monoclinic Na2AlSi3ON5 in P2_1, No. 4 by r²SCAN => smallest cell that fits GaN(0001) within 2% 53 Å², strain at the best simple match to GaN(0001) 14.0 %